DFT results

compound  system  functional  result
intermediate in the aqueous oxidation of the Si-Si bond of SiH2(OH)-SiH3 (a cluster model of silicon) by HO2⁻  3 further explicit waters, etchant at 1 mol/L, multistep oxidation; at this point: adduct  B3LYP-D4/C-PCM  length of the Si–Si bond to the leaving group 2.358 Å
the intermediate in the aqueous oxidation of the Si-Si bond of Si(OH)3-SiH3 (a cluster model of silicon) by HO2⁻  6 further explicit waters, etchant at 1 mol/L, multistep oxidation; at this point: adduct  B3LYP-D4/C-PCM  length of the Si–Si bond to the leaving group 2.379 Å
second transition state in the aqueous cleavage of the Si-Si bond of Si(OSiH3)2(SiH3)-SiH3 (a cluster model of silicon under its native oxide) by water  3 further explicit waters, in pure water, direct path with no adduct; at this point: 3 H transfers  B3LYP-D4/C-PCM  length of the Si–Si bond to the leaving group 4.039 Å; imaginary frequency magnitude 855 1/cm
gas-phase silylation Si(CH3)3(N(CH3)2) + Si2H6 → CH3N(CH3)Si(CH3)2SiH3 + SiH3CH3  -  ωB97X-D3(BJ)  Si-Si distance (new bond in the first product) 2.35 Å; Si-Si Mayer bond order (new bond in the first product) 0.92; Hirshfeld charge q(Si) at the first product's reaction site 0.32 e; d(Si–C) of the new bond in the second product 1.87 Å; Mayer bond order between the newly bonded Si and C atoms in the second product 1.10; q(Si) (Hirshfeld, second product) 0.31 e